{"compound": "CsPbInBr5Cl", "space_group": "P1, No. 1", "method": "DFT-PBEsol", "energy of mixing ΔE_mix (reference states: CsPbInCl6 and CsPbInBr6, both in space group P312) [meV atom⁻¹]": -0.318}